DFT results

[rev-vdW-DF2] MoO2(acac)2 adsorbed on Mo(110) precovered with 24.0 B per nm², 1.75 nm² cell, acac: acetylacetonate (remark: a ligand has nearly left the adsorbed molecule; the search may have missed a lower arrangement of the layer): minimum adsorbate–surface C–B distance = 1.72 angstrom, minimum adsorbate–surface O–B distance = 1.38 angstrom, longest C–C bond in the adsorbed species = 1.50 angstrom, longest intra-adsorbate Mo-O bond length = 2.27 angstrom, longest intra-adsorbate C-O bond length = 1.29 angstrom
[HSE06 + Boltzmann transport with a constant relaxation time] YRuGa3 in Pm-3m, r2SCAN-relaxed structure (remark: the same calculation in r2SCAN missed its lab check on Hall coefficients for a constant mean free path; the mean Hall coefficient's sign depends on the scattering that is assumed): normal Hall coefficient at 295 K (low field, negative for n-type conduction) = -0.902 ×10⁻¹⁰ m³/C
[r2SCAN+rVV10] W(NtBu)2(NMe2)2 adsorbed on hydroxylated bixbyite Y2O3(111), with 3.1 bridging OH per nm², coverage 0.52 per nm², intact (remark: a bond of the surface opens): shortest N-Y bond length between adsorbate and surface = 2.50 angstrom, shortest W-O bond length between adsorbate and surface = 2.08 angstrom, largest W-N bond length change upon adsorption = 0.192 angstrom, largest C-N bond length change upon adsorption = 0.036 angstrom, largest C-H bond length change upon adsorption = 0.013 angstrom
[optB88-vdW//rev-vdW-DF2] VF3 in R-3c (remark: not checked against measurements; open d shells are described poorly without a U): harmonic-phonon reaction enthalpy for formation from solid V and F2 gas (298 K, 1 bar) = -3.056 eV per atom
[r²SCAN] Si substituting for Ni at the Σ3 (112)[1-10] symmetric tilt grain boundary in CsCl-type NiAl, 1.24 solute atoms per nm²: closest Si-Ni approach = 2.23 angstrom, closest Si-Al approach = 2.49 angstrom, grain boundary expansion relative to the clean boundary, measured along the boundary normal = 0.03 angstrom
[r2SCAN+rVV10//rev-vdW-DF2] an adlayer of WCp on Si-terminated tetragonal WSi2(112), 1.66 nm² cell (remark: not checked against measurements; a forced packing, past saturation): average formation energy per adsorbate at a coverage of 4.8 nm⁻², relative to bulk W and gas-phase CH4 and H2 = 5.70 eV
[GGA-PBEsol] TiSi2 in Fddd, B randomly substituted for Si, 9% of Si sites, equivalent to 6.2 per 100 total lattice sites: density of states at the Fermi level = 0.42 states/(eV atom)
[rev-vdW-DF2//r2SCAN+rVV10] bare TiN(100), tricarbonyl(1,3-cyclohexadiene)ruthenium adsorbed on a full inhibitor layer of bis(dimethylamino)dimethylsilane (bound by SiMe2(NMe2)2 → SiC4H12N* + C2H6N*; 1.1 per nm²), 1.78 nm² cell (remark: not checked against measurements): molecular E_ads, negative for exothermic adsorption = -0.43 eV
[ωB97M-V without VV10//ωB97X-D3(BJ)] gaseous CoBr(CO)3, name: bromotricarbonylcobalt (remark: a ground state's spin is unsure): permanent dipole moment = 4.45 D
[ωB97M-V//ωB97X-D3(BJ)] gas-phase dissociative electron attachment e⁻ + HfCl(OMe)2 → Hf(OMe)2⁻ + Cl (remark: not checked against measurements): thermodynamic energy threshold E_thr at 0 K = 4.91 eV
[transition-state theory on rev-vdW-DF2//r2SCAN+rVV10] SiOCH, modeled as methylated amorphous SiO2 with 2.8 Si-CH3 and 1.4 OH per nm², reaction O-[C3H9Si]* + Hf(NMe2)4 → O-Hf(NMe2)3* + [C3H9Si]NMe2 (Hf(NMe2)4 = tetrakis(dimethylamido)hafnium) at a full inhibitor layer of (dimethylamino)trimethylsilane (bound by SiMe3(NMe2) + H* → SiC3H9* + C2H7N; 0.7 per nm²), 1.45 nm² periodic slab, gas held at 10 Pa (remark: not checked against measurements; an unconfirmed saddle; one patch of a glass that a learned potential made; the slab may have a lower form; with estimated vibrations): log10 of the net rate per site in s⁻¹ at 150 °C, ignoring competing reactions = -15.9, log10 of the net rate per site in s⁻¹ at 250 °C, ignoring competing reactions = -13.9, log10 of the net rate per site in s⁻¹ at 350 °C, ignoring competing reactions = -12.5
[r²SCAN] amorphous Ga-Zn-O with Ga:Zn = 5:1, Ga atom (neighbours O at 1.78, 1.85, 1.86 and 1.88 Å; nearest metal Ga at 3.05 Å; 2.3 Å from the defect) at an O vacancy holding two H (charge +1; as unbonded H and H on metal; the missing O was bonded to 3 Ga; nearest metals Ga at 1.7 Å, Ga at 2.1 Å, Ga at 2.5 Å, Ga at 3.0 Å and Ga at 3.4 Å) (remark: a learned potential made the glass; this method's Ga and In couplings were 30 to 70% too small in two measured radicals; the isotropic part lacks core polarization; this form is never the stable one in HSE06): A_iso(⁶⁹Ga) = -111 MHz, smallest-magnitude principal value of the ⁶⁹Ga hyperfine tensor = -106 MHz, intermediate-magnitude principal value of the ⁶⁹Ga hyperfine tensor = -112 MHz, largest-magnitude principal value of the ⁶⁹Ga hyperfine tensor = -114 MHz
[one-shot HSE06 on r2SCAN+rVV10 orbitals and geometries] m-HfO2 (001) slab in vacuum (P21/c, 6 cation layers), 1 O replaced by 2 F apiece on each surface per 26 Å² cell (remark: not checked against measurements; the k-mesh can miss a band edge): χ (bulk CBM, two-surface average) = 2.67 eV
[HISS] an interstitial N2 molecule in amorphous In-Ga-Zn oxide (In:Ga:Zn = 1:1:2), Fermi level at the conduction band minimum, against N2 gas (remark: a learned potential made the glass; not checked against measurements; without dispersion): site-to-site standard deviation of the formation energy E_f in the 0 charge state (sites beside voids) = 0.48 eV
[ωB97M-V/SMD//B3LYP-D4] aqueous oxidation of the Si-Sb bond of SiH2(OH)-SbH2 (a cluster model of antimony-doped silicon) by peracetic acid, 3 more waters included explicitly, 1 mol dm⁻³ etchant, oxidation proceeds stepwise (remark: this method missed its lab check; B3LYP-D4 and ωB97M-V disagree, so the saddle may be misplaced): free energy of activation ΔG_act (25 °C, max. rise from reactants or any prior minimum) = 91.1 kJ mol⁻¹, log₁₀(k_TST/s⁻¹) per bond (25 °C, [etchant] = 1 M) = -3.2, log10 k_Eyring (second order, per bond, k in L mol⁻¹ s⁻¹, dilute limit, 25 °C) = -3.2
[r²SCAN] non-crystalline In–Ga–Zn oxide with [In]:[Ga]:[Zn] = 1:1:4, O atom (bonded to 2 Ga and 1 Zn; 2.77 Å from the defect) at interstitial H (charge -1; as a hydroxyl; nearest metals Ga at 2.4 Å, Zn at 2.5 Å, Zn at 2.6 Å, Ga at 2.8 Å and Ga at 3.0 Å) (remark: not checked against measurements; a learned potential made the glass; it may ionize in a larger cell; metals trap two of the electrons, and in HSE06 such forms are almost never as stable as charge +1; without the cell's charged background, about 0.2 eV higher per unit of positive charge; with the core hole its sign may differ): initial-state O 1s core-level binding energy shift relative to the O average in the defect-free film = 0.43 eV, initial-state contribution to the O 1s binding energy shift, referenced to the same atom with no defect present = -0.09 eV
[GGA-PBEsol] Si(100)-(2×1) with 0.5 ML OH and 0.5 ML H (one of each on every dimer, OH all on one side of the row), band of the antisymmetric C-H stretch of CH3 bonded to N (the lower in wavenumber of 2 such; 4 modes per cell) at the reacting site after the step O-H* + Hf(NEtMe)4 → O-Hf(NEtMe)3* + HNEtMe, A_cell = 1.2 nm² (remark: not checked against measurements; the product may have lower forms): IR band intensity per simulation cell (electric field along the surface normal) = 15 km/mol
[HSE06 on r2SCAN geometries] non-crystalline In–Ga–Zn oxide with [In]:[Ga]:[Zn] = 2:1:1, O atom (bonded to 1 In, 1 Ga and 1 Zn at 1.85 to 2.11 Å), pristine structure from quench run 2 (remark: such values missed their lab check; a learned potential made the glass): ¹⁷O NMR quadrupolar coupling parameter C_Q = 5.41 MHz
[LAK on r2SCAN geometries] amorphous InGaZnO4, O atom (neighbours Ga at 1.86 Å (which has 3 O), Ga at 1.86 Å (4 O), In at 2.33 Å (5 O), Zn at 2.45 Å (5 O); 2.56 Å from the defect) at an O vacancy (charge +1; the missing O was bonded to 2 In and 1 Ga; nearest metals In at 1.7 Å, Ga at 1.9 Å, In at 2.3 Å, Ga at 3.7 Å and Ga at 3.7 Å) (remark: a learned potential made the glass; this form is never the stable one in HSE06): s contribution to the local spin moment in the PAW sphere = 0.006 electrons, p contribution to the atom's net spin in its projector augmented-wave (PAW) sphere = 0.048 electrons
[one-shot HSE06 on r2SCAN+rVV10 orbitals and geometries] a free-standing (001) film of 6 cation layers cut from tetragonal (P42/nmc) ZrO2, indexed on a 3.6 × 3.6 × 5.2 Å cell, with 2 H2O taken up on each face per 26 Å² cell (remark: the same calculation in r2SCAN+rVV10 missed its lab check; the film left that phase as it relaxed, and what it became depends on the search): E_ads per H2O on the clean slab (negative if exothermic) = -1.230 eV
[r2SCAN-D4//ωB97X-D3(BJ)] gas-phase dissociative ionization e⁻ + WCl5(OMe2) → WCl5 + Me2O⁺ + 2 e⁻ (remark: not checked against measurements): thermodynamic energy threshold E_thr at 0 K = 10.25 eV
[r²SCAN] 4H-SiC, As_Si-F_i pair, most favourable atomic arrangement for each defect charge (remark: the pair may not be bound; not checked against measurements): P_min (q = +2, E_F at VBM), lowest principal value of the elastic dipole tensor P_ij (P > 0 for expansion) = 11.9 eV, intermediate principal value of the force dipole tensor (elastic dipole, positive for dilation of the crystal) in the +2 charge state, E_F at the valence band top = 12.3 eV, most positive principal value of the elastic dipole tensor for charge state +2, Fermi level pinned at the VBM (positive for an expansive defect) = 28.6 eV
[ωB97M-V//ωB97X-D3(BJ)] the gas-phase dissociative electron attachment e⁻ + TaCl4(OPh) → TaCl3(OPh)⁻ + Cl (remark: not checked against measurements; far from the other functionals; spin-contaminated): thermodynamic energy threshold E_thr at 0 K = 1.94 eV
[r²SCAN] HfO2:(Gd,F) in the polar Pca2₁ phase, 3.12% cation-site Gd and 1.56% anion-site F, stress-free, one Hf31GdO63F SQS, homogeneous ferroelectric reversal along the tetragonal-mediated path (remark: the same calculation in r2SCAN+rVV10 missed its lab check; real films switch at far lower fields): intrinsic E_c from the steepest slope of the path (forward) = 18.3 MV/cm, intrinsic coercive field from the maximum slope of the switching path, backward = 17.9 MV/cm
[scalar-relativistic r2SCAN] isolated neutral Si–Ca atom pair, pair energy minus the sum of the isolated-atom energies, lowest state found (remark: not checked against measurements): interaction energy ΔE_int at 1.6 Å = 6.314 eV, interaction energy ΔE_int at 1.8 Å = 2.737 eV, interaction energy ΔE_int at 2 Å = 0.741 eV, interaction energy ΔE_int at 2.2 Å = -0.555 eV, interaction energy ΔE_int at 2.4 Å = -1.523 eV
[ωB97M-V//ωB97X-D3(BJ)] the reactant complex of the gas-phase protolysis TiBr4 + CH3OH → Ti(CH3O)Br3 + HBr, singlet (remark: not checked against measurements): H − H(separated reactants) at 298 K = -46.7 kJ mol⁻¹
[r2SCAN+rVV10//rev-vdW-DF2] MoF4 adsorbed on the Si-terminated (112) surface of tetragonal MoSi2 (remark: the same calculation in rev-vdW-DF2 missed its lab check; some starts fell apart, so it may be short-lived): adsorption energy, with more negative values meaning stronger binding = -3.36 eV, ΔE_f (vs. Mo(s), HF(g), H2(g)) = -3.36 eV
[ωB97M-V//ωB97X-D3(BJ)] gas-phase reaction TiH3Cl⁻ → TiH3⁻ + Cl (remark: not checked against measurements): energy of dissociation at 0 K = 5.23 eV
[LAK on r2SCAN geometries] amorphous Ga2O3, Ga atom (bonded to 4 O; 3.64 Å from the defect) at an O vacancy holding two H (charge 0; as two H on metals; the missing O was bonded to 4 Ga; nearest metals Ga at 1.8 Å, Ga at 2.1 Å, Ga at 2.2 Å, Ga at 2.3 Å and Ga at 3.2 Å) (remark: such values missed their lab check; a learned potential made the glass): ⁷¹Ga QCC (C_Q) = -18.4 MHz
[r2SCAN + spin-orbit coupling + Boltzmann transport with a constant relaxation time] Pd7Se2 in P2_1/c, structure optimized with r2SCAN, axes chosen so that c > a > b (remark: the same calculation in r2SCAN missed its lab check on Hall coefficients for a constant mean free path; the mean Hall coefficient's sign depends on the scattering that is assumed): orientationally averaged weak-field ordinary Hall coefficient at 295 K = 1.49 ×10⁻¹⁰ m³/C
[rev-vdW-DF2//r2SCAN+rVV10] Ta(NMe2)5 adsorbed on bare rutile SnO2(110), coverage 0.78 per nm², intact (remark: not checked against measurements; partly dissociated, with a bond stretched by over 18%; the gap nearly closes, so it's sensitive to the cell and method; depends on the slab's thickness): E_ad (negative values indicate attraction to the surface) = -2.05 eV
[r²SCAN] oxygen vacancy with incorporated hydrogen near the interface between amorphous Al2O3 and the amorphous InGaZn4O7 beneath it, within non-crystalline Al2O3, 0.1 Å from interface no. 1 (remark: one site in one model; a nearby site is lower; a lower state of another sort isn't counted; a lower structure may be missing; the passivant doesn't stay bonded at the defect; includes a wider rearrangement of the stack; not checked against measurements): passivation energy with respect to molecular H2 for E_F at midgap of amorphous InGaZn4O7 (exothermic < 0) = -0.51 eV